First-principles data

crystal, symmetry, theory, result
BiTiTeO₆, P3̄1c, r2SCAN, stiffness matrix element C11 263 GPa; stiffness matrix element C12 136 GPa; stiffness matrix element C13 92.1 GPa; stiffness matrix element C33 156 GPa; stiffness matrix element C44 68.6 GPa; stiffness matrix element C15 20.9 GPa
C₁₂H₄Cl₄O₂, P1̄, r²SCAN+rVV10, mean atoms-in-molecules (AIM) charge on C 0.21 e; mean atoms-in-molecules (AIM) charge on H 0.12 e; mean atoms-in-molecules (AIM) charge on O -1.15 e; mean atoms-in-molecules (AIM) charge on Cl -0.19 e
Zr4TiRh5, P4/mmm, r2SCAN, lightness in the CIE L*a*b* color space 73; redness (a*) 4; CIELAB b* 2; chroma C* 4
CoIrAsO₆, P3̄1c, r²SCAN+U, ρλ product along the least favorable axis 368 ×10⁻¹⁶ Ω m²; degree of spin polarization of the current 100 %